1. anion-doped polar o-Hf₀.₅Zr₀.₅O₂ with 3.12% of the anion sites occupied by N and 1.56% of the O sites vacant as charge compensation, biaxially strained (0%) (111) film, single Hf₁₆Zr₁₆O₆₁N₂ SQS, coherent polarization reversal by exchange of the polar and nonpolar spacer layers: r²SCAN+rVV10 (remark: not checked against measurements) polarisation switching barrier 64.1 meV per formula unit, total energy change on polarization reversal with the dopant configuration frozen 34.1 meV per formula unit, c-axis spontaneous polarization, half the polarization change on switching 51.3 μC cm⁻², spontaneous polarization along the film normal 29.9 μC cm⁻²
2. wurtzite GaN with Li on 2.08% of the cation sites and Ti on 4.17% of the cation sites, stress-free, one quasi-random Ga45Ti2LiN48 cell, uniform polarization reversal through the layered hexagonal structure: GGA-PBEsol (remark: not checked against measurements) polarisation switching barrier 397.4 meV per formula unit, total energy change on polarization reversal with the dopant configuration frozen -0.7 meV per formula unit, c-axis spontaneous polarization, half the polarization change on switching 132.8 μC cm⁻²
3. wurtzite GaN alloyed with Lu at 33.3% of the cation sites, ε = -3% (biaxial), (0001) film, Ga₃₂Lu₁₆N₄₈ SQS supercell, collective wurtzite-to-wurtzite inversion via the layered-hexagonal geometry: HSE06 on r²SCAN+rVV10 geometries (remark: not checked against measurements) polarisation switching barrier 474.4 meV per formula unit
4. Li/Hf co-substituted wurtzite GaN with cation-site fractions of 2.08% Li and 4.17% Hf, zero stress, single Ga₄₅Hf₂LiN₄₈ SQS, homogeneous polarization switching via the nonpolar h-BN-like phase: r²SCAN+rVV10 (remark: not checked against measurements) polarisation switching barrier 414.1 meV per formula unit, total energy change on polarization reversal with the dopant configuration frozen -1.1 meV per formula unit, c-axis spontaneous polarization, half the polarization change on switching 131.7 μC cm⁻²